Relaxed structures from a DFT study of interstitial H near the interface of SiO2 on Ge(001)

They can include metastable forms and reference structures, such as a clean host or a free molecule. Learned potentials proposed many of the starting structures, and made any amorphous part.

A periodic cell (Ge96H5O71Si30, charge -1), relaxed in HSE06:
202
Lattice="11.3532 0 0 0 11.3532 0 -0.0758 -0.4005 28.642" pbc="T T T"
O 11.311 5.731 0.461
O 5.689 11.176 0.451
Ge 3.796 3.834 0.627
Ge 9.852 10.113 0.692
Ge 6.944 6.853 0.849
Ge 10.303 4.367 0.949
Ge 6.672 1.138 1.12
Ge 2.141 1.942 1.067
Ge 4.519 10.037 1.111
Ge 1.184 6.76 1.22
Ge 8.438 5.439 2.203
Ge 11.207 8.568 2.193
Ge 0.125 2.704 2.3
Ge 5.361 2.792 2.324
Ge 8.448 11.289 2.31
Ge 2.856 -0.029 2.376
Ge 2.798 5.36 2.383
Ge 5.651 8.311 2.369
Ge 9.829 7.016 3.608
Ge 9.927 1.337 3.679
Ge 7 4.069 3.664
Ge 4.168 6.9 3.726
Ge 7.112 9.766 3.744
Ge 1.355 9.852 3.671
Ge 4.244 1.279 3.886
Ge 1.355 4.116 3.88
Ge 8.461 2.71 5.104
Ge 5.643 5.524 5.126
Ge 11.238 5.603 5.117
Ge 2.755 8.383 5.093
Ge 11.31 11.247 5.125
Ge 8.489 8.351 5.162
Ge 5.675 11.172 5.188
Ge 2.784 2.684 5.251
Ge 9.844 4.163 6.54
Ge 4.183 9.772 6.55
Ge 1.346 1.275 6.609
Ge 7.084 1.274 6.57
Ge 4.232 4.125 6.59
Ge 7.037 6.947 6.56
Ge 1.343 6.979 6.552
Ge 9.908 9.798 6.553
Ge 5.645 2.689 7.991
Ge 11.276 2.738 7.956
Ge 2.78 5.548 7.966
Ge 8.441 5.544 7.995
Ge 5.605 8.356 7.958
Ge 11.305 8.391 8.002
Ge 2.775 11.196 7.985
Ge 8.485 11.205 7.98
Ge 4.204 1.261 9.396
Ge 9.887 1.303 9.374
Ge 1.365 4.12 9.394
Ge 7.048 4.116 9.42
Ge 4.202 6.953 9.394
Ge 9.87 6.959 9.416
Ge 1.362 9.807 9.43
Ge 7.023 9.783 9.371
Ge 11.289 -0.087 10.813
Ge 2.78 2.676 10.813
Ge 8.47 2.679 10.81
Ge 5.61 5.529 10.819
Ge 11.306 5.533 10.821
Ge 2.802 8.382 10.805
Ge 8.428 8.389 10.815
Ge 5.615 11.186 10.811
Ge 7.051 1.243 12.211
Ge 4.214 4.08 12.225
Ge 9.903 4.07 12.229
Ge 1.389 6.976 12.205
Ge 7.008 6.969 12.247
Ge 9.825 9.871 12.198
Ge 1.361 1.283 12.279
Ge 4.194 9.787 12.263
Ge 11.3 8.48 13.514
Ge 5.65 2.635 13.624
Ge 2.803 5.519 13.602
Ge 8.454 5.5 13.572
Ge 2.75 -0.176 13.697
Ge 8.411 -0.13 13.72
Ge 11.297 2.678 13.729
Ge 5.576 8.368 13.713
Ge 9.928 6.977 14.826
Ge 7.084 4.06 15.01
Ge 4.186 1.258 15.065
Ge 1.344 4.204 15.083
Ge 4.141 6.937 15.115
Ge 1.339 9.743 15.127
Ge 9.857 1.257 15.178
Ge 6.974 9.78 15.161
Ge 0.381 6.167 16.225
Ge 3.047 2.997 16.323
Ge 5.49 5.295 16.349
Ge 8.696 8.449 16.28
Ge 8.8 3.055 16.435
Ge 2.238 7.838 16.364
Ge 11.013 10.892 16.53
Ge 5.542 -0.119 16.562
H 9.883 4.125 16.584
O 4.235 4.179 16.896
O 9.931 9.547 16.857
O 6.637 0.989 17.397
O 6.443 5.683 17.805
O 10.884 6.039 17.792
O 8.261 7.627 17.771
H 2.532 8.168 17.826
O 2.448 2.34 17.866
O 4.616 10.435 17.871
O 8.38 2.714 18.13
O -0.045 -0.039 18.235
O 5.71 8.094 18.168
Si 6.935 7.071 18.478
Si 7.063 1.934 18.637
O 1.284 4.507 18.784
O 5.899 2.966 19.03
Si 5.188 9.389 18.971
Si 2.246 3.277 19.16
Si 0.167 5.587 19.2
O 8.979 10.572 19.381
Si 10.58 10.732 19.562
O 3.6 3.946 19.689
O 6.434 10.003 19.767
O 0.835 6.876 19.919
O 11.097 9.254 19.949
O 7.322 1.098 19.987
O 4.085 8.898 20.025
O 10.42 4.908 20.148
O 7.277 7.003 20.078
Si 5.098 3.729 20.179
Si 7.663 10.901 20.243
O 1.655 2.409 20.388
O 5.641 5.189 20.512
O 10.878 0.388 20.788
Si 0.532 8.183 20.821
O 9.58 2.634 21.248
Si 6.914 5.873 21.19
O 8.107 4.803 21.315
O 1.894 8.879 21.349
Si 9.608 4.246 21.366
Si 3.433 8.403 21.409
O 3.405 6.779 21.53
O 5.12 2.952 21.597
O 7.889 10.642 21.811
Si 10.47 1.453 21.921
Si 1.652 2.902 21.933
O 1.719 4.546 21.876
O 11.108 7.671 22.151
Si 2.708 5.688 22.516
O 0.391 2.171 22.599
O 4.213 9.087 22.647
O 6.517 6.385 22.681
O 2.906 2.425 22.812
O 10.339 4.607 22.766
Si 4.279 3.261 22.948
O 9.694 0.672 23.105
Si 8.21 0.057 23.196
O 3.911 4.826 23.183
O 7.199 1.292 23.426
O 1.805 6.564 23.529
O 4.883 0.145 23.611
Si 0.407 7.395 23.616
Si 4.377 10.01 23.97
O 5.135 2.72 24.178
Si 9.942 5.147 24.232
O 8.362 5.364 24.167
Si 7.086 6.321 24.21
Si 5.83 1.271 24.275
O 0.668 8.83 24.288
O 8.001 10.359 24.395
O 10.725 6.533 24.494
O 7.554 7.809 24.582
O 2.935 10.178 24.654
O 5.525 9.393 24.938
Si 7.124 9.242 25.167
O 10.238 4.123 25.445
O 6.156 5.723 25.411
Si 1.661 9.496 25.363
O 6.128 1.009 25.843
H 1.872 3.567 25.851
H 2.318 4.16 25.92
O 8.329 2.432 26.126
O 0.818 10.566 26.236
O 2.242 8.32 26.302
Si 9.226 3.685 26.638
H 9.648 7.896 26.697
O 7.54 9.29 26.732
Si 6.903 2.053 26.816
Si 6.558 4.978 26.821
O 6.041 3.44 26.867
O 8.188 4.915 26.953
Si 8.667 8.508 27.619
Si 0.828 10.862 27.84
Si 2.454 8.348 27.901
O 9.97 3.258 27.989
O 1.687 0.84 28.089
O 5.966 5.755 28.114
O 7.206 1.459 28.262
O 3.954 8.791 28.269
O 2.06 6.911 28.47
O 1.474 9.51 28.512
O 10.75 -0.336 28.565
O 8.038 7.439 28.627

A periodic cell (Ge96H5O71Si30, net moment 1 μB), relaxed in HSE06:
202
Lattice="11.3532 0 0 0 11.3532 0 -0.0758 -0.4005 28.642" pbc="T T T"
O 11.342 5.696 0.417
O 5.652 11.205 0.421
Ge 9.853 10.104 0.659
Ge 6.943 6.857 0.831
Ge 10.286 4.373 0.917
Ge 3.701 3.709 1.02
Ge 6.707 1.104 1.083
Ge 2.036 1.844 1.106
Ge 4.526 10.027 1.084
Ge 1.154 6.789 1.166
Ge 8.448 5.462 2.188
Ge 11.191 8.573 2.179
Ge 0.079 2.725 2.305
Ge 8.462 11.264 2.295
Ge 5.48 2.73 2.397
Ge 2.748 5.475 2.442
Ge 5.676 8.325 2.356
Ge 2.868 11.279 2.384
Ge 9.837 7.017 3.607
Ge 9.919 1.32 3.679
Ge 7.048 4.105 3.691
Ge 4.212 6.938 3.749
Ge 1.347 9.832 3.673
Ge 7.123 9.766 3.746
Ge 4.232 1.255 3.901
Ge 1.353 4.098 3.886
Ge 8.48 2.708 5.118
Ge 5.656 5.531 5.144
Ge 11.247 5.611 5.121
Ge 2.759 8.39 5.109
Ge 11.313 11.241 5.126
Ge 8.5 8.353 5.164
Ge 5.691 11.168 5.198
Ge 2.796 2.685 5.26
Ge 9.861 4.163 6.548
Ge 1.349 1.272 6.609
Ge 7.091 1.278 6.577
Ge 4.242 4.128 6.599
Ge 1.353 6.979 6.561
Ge 7.053 6.955 6.571
Ge 4.192 9.776 6.561
Ge 9.914 9.798 6.56
Ge 5.654 2.692 8
Ge 11.288 2.737 7.964
Ge 2.788 5.55 7.975
Ge 8.456 5.545 8.001
Ge 5.615 8.36 7.968
Ge 11.312 8.392 8.008
Ge 2.782 11.2 7.992
Ge 8.491 11.206 7.985
Ge 4.212 1.263 9.402
Ge 9.894 1.304 9.378
Ge 1.375 4.121 9.402
Ge 7.058 4.119 9.426
Ge 4.21 6.956 9.401
Ge 9.88 6.961 9.424
Ge 1.369 9.809 9.435
Ge 7.031 9.786 9.379
Ge 11.295 -0.086 10.816
Ge 2.788 2.677 10.819
Ge 8.478 2.68 10.815
Ge 5.62 5.533 10.823
Ge 11.314 5.534 10.828
Ge 2.809 8.384 10.811
Ge 8.436 8.391 10.822
Ge 5.621 11.188 10.817
Ge 7.058 1.246 12.215
Ge 4.222 4.084 12.229
Ge 9.91 4.071 12.233
Ge 1.395 6.979 12.211
Ge 9.832 9.873 12.203
Ge 1.366 1.284 12.283
Ge 7.015 6.971 12.253
Ge 4.201 9.788 12.268
Ge 11.306 8.482 13.52
Ge 5.657 2.637 13.628
Ge 2.811 5.521 13.607
Ge 8.46 5.5 13.576
Ge 2.756 -0.176 13.699
Ge 8.417 -0.128 13.723
Ge 11.303 2.679 13.734
Ge 5.583 8.37 13.72
Ge 9.931 6.978 14.829
Ge 7.09 4.061 15.014
Ge 4.19 1.26 15.065
Ge 1.35 4.206 15.085
Ge 4.147 6.939 15.121
Ge 1.345 9.746 15.132
Ge 9.86 1.26 15.181
Ge 6.981 9.783 15.166
Ge 0.384 6.167 16.228
Ge 3.05 2.996 16.327
Ge 8.699 8.448 16.286
Ge 8.803 3.057 16.442
Ge 5.496 5.296 16.353
Ge 2.241 7.839 16.369
Ge 11.017 10.896 16.531
Ge 5.544 -0.117 16.562
H 9.887 4.125 16.588
O 9.945 9.541 16.848
O 4.239 4.18 16.89
O 6.633 0.996 17.394
O 6.452 5.683 17.804
O 10.879 6.032 17.786
O 8.266 7.629 17.777
H 2.537 8.17 17.829
O 2.448 2.336 17.864
O 4.613 10.43 17.858
O 8.376 2.716 18.131
O 11.302 -0.031 18.233
O 5.713 8.092 18.161
Si 6.938 7.072 18.481
Si 7.056 1.938 18.639
O 1.265 4.491 18.784
O 5.894 2.969 19.03
Si 5.183 9.385 18.964
Si 2.24 3.271 19.161
Si 0.156 5.58 19.199
O 8.971 10.572 19.373
Si 10.572 10.732 19.557
O 3.591 3.955 19.676
O 6.424 10.003 19.763
O 0.829 6.87 19.911
O 11.091 9.253 19.933
O 7.314 1.097 19.985
O 4.074 8.89 20.008
O 10.404 4.91 20.148
O 7.274 7.004 20.082
Si 5.087 3.734 20.175
Si 7.655 10.9 20.237
O 1.666 2.398 20.393
O 5.63 5.194 20.509
O 10.869 0.384 20.785
Si 0.523 8.18 20.808
O 9.571 2.631 21.247
Si 6.904 5.872 21.19
O 8.093 4.799 21.321
O 1.884 8.876 21.341
Si 9.594 4.243 21.364
Si 3.422 8.4 21.394
O 3.394 6.777 21.526
O 5.099 2.958 21.594
O 7.882 10.639 21.806
Si 10.462 1.45 21.918
Si 1.647 2.897 21.936
O 1.711 4.542 21.872
O 11.092 7.671 22.137
Si 2.695 5.688 22.511
O 0.383 2.169 22.597
O 4.208 9.089 22.628
O 6.503 6.381 22.685
O 2.895 2.43 22.83
O 10.322 4.606 22.767
Si 4.268 3.268 22.949
O 9.69 0.667 23.104
Si 8.205 0.053 23.189
O 3.897 4.832 23.19
O 7.198 1.29 23.428
O 1.786 6.563 23.523
O 4.875 0.153 23.591
Si 0.389 7.394 23.6
Si 4.369 10.017 23.944
O 5.136 2.728 24.174
Si 9.925 5.152 24.228
O 8.342 5.358 24.183
Si 7.064 6.312 24.213
Si 5.821 1.275 24.261
O 0.65 8.831 24.275
O 7.994 10.351 24.388
O 10.704 6.541 24.486
O 7.528 7.798 24.599
O 2.924 10.189 24.626
O 5.508 9.403 24.927
Si 7.105 9.244 25.155
Si 1.656 9.5 25.329
O 6.133 5.71 25.418
O 10.224 4.14 25.454
O 6.104 1.01 25.836
O 8.295 2.449 26.105
H 2.145 3.398 26.241
O 0.82 10.571 26.217
H 2.225 4.136 26.305
O 2.245 8.328 26.275
Si 9.2 3.69 26.626
H 9.634 7.892 26.664
O 7.521 9.298 26.726
Si 6.879 2.055 26.802
Si 6.529 4.97 26.827
O 6.003 3.433 26.904
O 8.159 4.91 26.974
Si 8.654 8.504 27.584
Si 0.831 10.854 27.814
Si 2.462 8.348 27.867
O 9.942 3.242 27.978
O 1.689 0.839 28.086
O 5.938 5.748 28.127
O 7.214 1.457 28.245
O 3.964 8.777 28.25
O 2.066 6.91 28.439
O 1.488 9.51 28.493
O 10.765 -0.339 28.563
O 8.038 7.441 28.61

A periodic cell (Ge192H9O142Si60, charge +1), relaxed in HSE06:
403
Lattice="11.3532 11.3532 0 -11.3532 11.3532 0 -0.0758 -0.4005 28.642" pbc="T T T"
O -0.007 5.684 0.348
O 5.683 11.134 0.345
O -5.717 11.208 0.36
O -0.021 17.048 0.359
Ge -1.517 10.109 0.625
Ge 9.853 10.098 0.614
Ge -4.411 6.877 0.794
Ge -4.417 18.192 0.788
Ge -1.065 4.375 0.88
Ge -1.071 15.725 0.872
Ge 3.66 3.677 1.029
Ge -6.844 10.038 1.031
Ge -4.656 12.452 1.026
Ge 3.64 15.053 1.012
Ge 1.147 6.781 1.11
Ge 4.43 9.931 1.124
Ge 6.793 12.535 1.08
Ge -9.347 13.192 1.09
Ge 1.989 13.213 1.072
Ge 1.144 18.137 1.114
Ge -2.905 5.476 2.144
Ge -0.181 8.563 2.133
Ge -0.173 19.919 2.144
Ge -2.905 16.813 2.153
Ge 0.066 2.731 2.293
Ge -5.7 8.332 2.311
Ge 8.484 11.234 2.286
Ge -2.913 11.257 2.263
Ge 0.049 14.081 2.296
Ge 2.721 5.455 2.403
Ge 5.675 8.272 2.355
Ge -8.498 11.283 2.356
Ge 2.83 11.319 2.376
Ge -5.884 14.069 2.351
Ge 5.436 14.096 2.359
Ge 2.721 16.823 2.413
Ge -1.533 7.023 3.578
Ge 1.322 9.819 3.637
Ge -1.465 12.668 3.65
Ge -4.328 15.46 3.645
Ge 7.042 15.469 3.644
Ge -1.538 18.378 3.572
Ge 1.331 21.192 3.634
Ge 4.172 6.912 3.734
Ge -4.258 9.766 3.713
Ge 7.09 9.769 3.727
Ge 9.91 12.685 3.664
Ge 4.193 18.295 3.705
Ge 1.328 4.118 3.871
Ge -7.131 12.618 3.865
Ge 4.227 12.62 3.883
Ge 1.324 15.472 3.863
Ge -0.132 5.619 5.104
Ge -2.874 8.357 5.135
Ge 2.738 8.39 5.086
Ge -0.058 11.243 5.096
Ge -2.899 14.067 5.088
Ge 8.453 14.065 5.093
Ge -5.715 16.873 5.122
Ge 5.634 16.885 5.107
Ge -0.134 16.974 5.103
Ge -2.87 19.706 5.141
Ge 2.74 19.745 5.074
Ge -0.05 22.592 5.104
Ge -5.685 11.175 5.169
Ge 5.668 11.176 5.187
Ge -8.575 14.043 5.23
Ge 2.77 14.054 5.234
Ge -1.516 4.169 6.522
Ge -4.316 6.952 6.536
Ge 1.327 6.985 6.54
Ge -7.178 9.779 6.527
Ge -1.457 9.798 6.528
Ge 4.171 9.775 6.537
Ge -4.283 12.633 6.548
Ge -1.518 15.521 6.518
Ge -4.321 18.306 6.542
Ge 1.332 18.341 6.532
Ge -1.457 21.155 6.532
Ge 1.338 1.276 6.582
Ge 1.334 12.626 6.578
Ge 7.074 12.637 6.558
Ge -7.132 15.476 6.577
Ge 4.224 15.486 6.571
Ge -0.085 2.738 7.937
Ge -5.757 8.36 7.937
Ge 5.599 8.361 7.945
Ge -0.084 14.094 7.934
Ge 2.768 16.91 7.949
Ge -2.919 5.546 7.982
Ge 2.771 5.554 7.951
Ge -0.063 8.398 7.99
Ge -8.588 11.199 7.968
Ge -2.879 11.21 7.958
Ge 2.763 11.203 7.971
Ge 8.475 11.208 7.965
Ge -5.717 14.045 7.981
Ge 5.633 14.051 7.981
Ge -2.916 16.9 7.982
Ge -0.06 19.749 7.988
Ge -4.341 9.789 9.347
Ge 1.355 4.123 9.373
Ge -1.495 6.965 9.402
Ge 4.191 6.958 9.377
Ge 1.35 9.813 9.415
Ge 7.013 9.789 9.354
Ge -7.161 12.617 9.379
Ge 4.193 12.62 9.38
Ge -1.476 12.661 9.35
Ge 9.876 12.662 9.354
Ge -4.315 15.474 9.405
Ge 1.356 15.477 9.371
Ge 7.038 15.476 9.408
Ge -1.493 18.319 9.402
Ge 4.192 18.313 9.374
Ge 1.351 21.166 9.414
Ge -0.079 -0.082 10.799
Ge 2.769 2.682 10.799
Ge -0.055 5.537 10.804
Ge 5.602 5.537 10.805
Ge -8.562 8.386 10.791
Ge -2.94 8.397 10.8
Ge 2.791 8.386 10.792
Ge 8.416 8.396 10.805
Ge -5.748 11.191 10.797
Ge 5.604 11.191 10.8
Ge -0.078 11.273 10.798
Ge -2.889 14.037 10.795
Ge 2.769 14.038 10.799
Ge 8.461 14.036 10.798
Ge -0.054 16.892 10.805
Ge 5.599 16.892 10.807
Ge -1.458 4.077 12.21
Ge 4.204 4.087 12.207
Ge -4.362 6.981 12.235
Ge 1.379 6.978 12.188
Ge 6.994 6.976 12.236
Ge -7.17 9.793 12.246
Ge 4.184 9.791 12.246
Ge -1.542 9.878 12.178
Ge 9.81 9.88 12.184
Ge -4.31 12.602 12.19
Ge 7.042 12.6 12.194
Ge -1.457 15.43 12.212
Ge 4.203 15.441 12.209
Ge 1.38 18.332 12.19
Ge 1.345 1.29 12.261
Ge 1.35 12.643 12.261
Ge -0.067 8.481 13.494
Ge -0.066 19.837 13.498
Ge -2.914 5.503 13.553
Ge 2.794 5.524 13.588
Ge -5.713 13.992 13.609
Ge 5.637 13.99 13.61
Ge -2.912 16.854 13.559
Ge 2.793 16.879 13.592
Ge -0.074 2.683 13.719
Ge -5.788 8.383 13.707
Ge 5.565 8.376 13.705
Ge -8.615 11.186 13.68
Ge -2.954 11.228 13.704
Ge 2.743 11.185 13.682
Ge 8.395 11.228 13.712
Ge -0.068 14.036 13.716
Ge -1.44 6.977 14.806
Ge -1.436 18.329 14.808
Ge -4.28 4.063 14.99
Ge -7.184 12.621 15.041
Ge -4.277 15.414 14.999
Ge 1.325 4.213 15.064
Ge 4.13 6.941 15.1
Ge 1.332 9.744 15.101
Ge -4.383 9.792 15.149
Ge 4.173 12.618 15.05
Ge 1.326 15.565 15.068
Ge 4.129 18.301 15.1
Ge 1.328 21.103 15.109
Ge -1.516 1.268 15.166
Ge 6.965 9.782 15.15
Ge -1.507 12.613 15.156
Ge 0.363 6.172 16.208
Ge 0.366 17.526 16.212
Ge 3.034 3.007 16.307
Ge 5.479 5.3 16.342
Ge 2.228 7.846 16.346
Ge -2.664 8.452 16.266
Ge 3.031 14.354 16.314
Ge 5.479 16.654 16.331
Ge 2.228 19.203 16.35
Ge -2.663 19.802 16.269
Ge -2.573 3.065 16.429
Ge -2.556 14.41 16.419
Ge -0.347 10.893 16.507
Ge 10.998 10.902 16.515
Ge 5.532 11.244 16.547
Ge -5.821 11.258 16.539
H -1.484 4.132 16.572
H -1.465 15.476 16.554
O -1.431 9.552 16.839
O -1.442 20.915 16.841
O 4.229 4.178 16.881
O 4.231 15.528 16.864
O 6.631 12.342 17.384
O -4.758 12.395 17.37
O -3.105 7.627 17.75
O 2.43 2.348 17.843
O -4.925 5.682 17.787
O -0.493 6.03 17.766
H 2.525 8.183 17.805
O -6.748 10.441 17.829
O 4.597 10.443 17.843
O -4.931 17.049 17.798
O -0.492 17.392 17.767
O -3.095 18.976 17.755
H 2.526 19.537 17.81
O 2.436 13.699 17.854
O -3.01 2.739 18.119
O -5.658 8.094 18.133
O 5.712 8.115 18.14
O -2.967 14.063 18.11
O -0.075 -0.013 18.213
O -0.049 11.326 18.203
Si -4.434 7.073 18.455
Si 6.925 7.083 18.463
Si -4.305 13.316 18.62
Si 7.036 13.294 18.628
O 1.287 4.527 18.757
O 1.2 15.812 18.791
Si -6.179 9.393 18.931
Si 5.168 9.399 18.947
O 5.851 14.303 19.014
O -5.429 14.384 19.023
Si 2.232 3.285 19.14
Si 0.154 5.59 19.175
Si 2.228 14.633 19.152
Si 0.121 16.935 19.186
O -2.394 10.607 19.335
O 8.954 10.573 19.364
Si 10.556 10.735 19.536
Si -0.793 10.756 19.529
O 3.571 15.372 19.619
O 3.59 3.939 19.674
O -4.931 10.002 19.724
O 6.398 10.021 19.761
O 0.807 6.894 19.879
O -0.292 9.277 19.928
O 0.815 18.219 19.89
O -0.272 20.606 19.889
O -7.293 8.911 19.977
O 4.055 8.891 19.982
O -4.072 12.46 19.96
O 7.309 12.461 19.977
O -0.934 4.898 20.127
O -4.094 7.005 20.055
Si 5.05 15.096 20.143
O -1.009 16.304 20.132
O -4.091 18.376 20.065
Si -3.712 10.913 20.202
Si 7.64 10.908 20.226
Si -6.262 15.116 20.168
O 1.626 2.422 20.363
O 1.719 13.746 20.403
O 5.635 16.532 20.499
O -5.76 16.591 20.517
O -0.497 11.779 20.743
O -0.494 0.375 20.775
Si 0.5 8.196 20.784
Si 0.508 19.539 20.773
O -1.784 2.629 21.236
Si -4.447 5.871 21.164
O -1.814 14.012 21.231
Si -4.475 17.261 21.184
Si -1.753 4.242 21.341
O -3.25 4.808 21.296
O 1.862 8.889 21.319
O -3.303 16.17 21.333
O 1.869 20.234 21.307
Si -7.944 8.412 21.357
Si 3.399 8.41 21.366
Si -1.797 15.623 21.352
O 3.376 6.79 21.512
O 3.389 18.142 21.482
O -6.23 14.336 21.585
O 5.012 14.309 21.558
O -3.481 10.646 21.77
O 7.87 10.638 21.796
O 1.702 15.912 21.85
Si -0.891 1.448 21.904
Si 1.636 2.907 21.91
O 1.698 4.553 21.86
Si -0.913 12.829 21.886
Si 1.638 14.268 21.936
O -0.277 7.671 22.112
O -0.283 19.043 22.104
Si 2.683 5.697 22.497
Si 2.685 17.066 22.477
O 0.383 2.166 22.583
O -7.162 9.094 22.597
O 4.182 9.112 22.6
O 0.355 13.553 22.569
O -1.027 4.609 22.745
O -4.845 6.383 22.659
O 6.495 6.446 22.677
O -1.056 15.991 22.748
O -8.456 13.789 22.781
O 2.854 13.822 22.887
Si -7.088 14.632 22.925
Si 4.236 14.652 22.936
O -1.673 12.029 23.068
O 9.685 12.02 23.093
O 3.886 4.841 23.176
Si -3.158 11.416 23.15
Si 8.198 11.418 23.168
O 3.886 16.22 23.171
O -4.163 12.655 23.389
O 7.193 12.662 23.386
O 1.776 6.577 23.51
O -6.48 11.509 23.549
O 4.849 11.548 23.529
O 1.779 17.953 23.482
Si 0.375 7.401 23.573
Si 0.381 18.78 23.562
Si -6.992 10.024 23.907
Si 4.321 10.068 23.891
O 5.145 14.12 24.139
Si -1.425 5.157 24.203
O -3.009 5.355 24.165
Si -4.284 6.317 24.183
O 0.625 8.845 24.242
Si -5.539 12.632 24.221
Si 5.807 12.657 24.198
O -6.235 14.082 24.157
Si -1.434 16.548 24.208
O -3.013 16.785 24.18
Si -4.311 17.707 24.207
O 0.638 20.223 24.225
O -3.369 10.36 24.35
O 7.959 10.381 24.386
O -0.658 6.55 24.467
O -0.644 17.929 24.467
O -3.824 7.803 24.574
O -8.431 10.209 24.599
O 2.875 10.255 24.568
O 7.459 7.841 24.656
O -5.853 9.405 24.888
O 5.443 9.475 24.916
Si -4.257 9.253 25.115
Si 7.035 9.303 25.148
Si -9.709 9.526 25.285
Si 1.628 9.536 25.278
O -1.115 4.143 25.429
O -5.214 5.712 25.39
O -1.137 15.525 25.427
O -5.239 17.063 25.392
O -5.244 12.357 25.794
O 6.089 12.374 25.779
O -3.055 13.811 26.058
O 8.308 13.8 26.061
O 2.26 8.374 26.216
O -10.545 10.597 26.176
O 0.786 10.587 26.184
O 2.214 19.696 26.23
Si -2.141 3.691 26.592
H -1.722 7.911 26.618
Si -2.158 15.053 26.589
H -1.859 19.337 26.55
O -3.842 9.312 26.689
Si 6.886 13.414 26.731
Si -4.808 4.98 26.794
O 7.39 9.404 26.755
Si -4.468 13.403 26.753
Si -4.831 16.317 26.79
O -3.181 4.909 26.943
O -5.346 14.78 26.856
O 6.027 14.789 26.877
O -3.203 16.268 26.953
Si -2.706 8.518 27.537
Si 8.574 8.568 27.544
Si 2.442 8.362 27.807
Si -10.539 10.869 27.773
Si 0.811 10.868 27.779
Si 2.439 19.715 27.819
O -1.419 14.59 27.939
O -1.43 3.221 27.954
O -5.406 5.748 28.094
O 5.923 5.738 28.093
H 5.956 10.405 28.137
O -9.693 12.21 28.063
O 1.676 12.205 28.051
H 3.922 3.633 28.231
O -7.412 8.79 28.2
O 3.953 8.79 28.216
O 7.197 12.723 28.15
O -4.132 12.808 28.199
H 3.935 14.99 28.218
O 2.054 6.926 28.381
O 1.49 9.528 28.448
O 2.048 18.274 28.392
O -9.888 9.522 28.452
O -0.594 11.024 28.549
O 10.739 11.019 28.513
O -3.315 7.451 28.565
O -3.397 18.856 28.562
